Cd2OSe (I-42d) (under 4 GPa pressure) was studied in SCAN, where its calculated minimum direct band gap equals 0.255 eV.